Calculated properties

[GGA-PBEsol] Zr₂Co₂In [P4/mbm, No. 127], -3% uniaxial deformation along [100]: calculated band gap = 0.0 eV
[LDA+SOC] LiAgTe [P4/nmm]: calculated band gap = 0.0 eV
[WC] MgNi2Zn [Fm-3m]: calculated band gap = 0.0 eV
[PBE0] In₂Ga₂Sb₃P [R3m, No. 160]: calculated band gap = 0.5 eV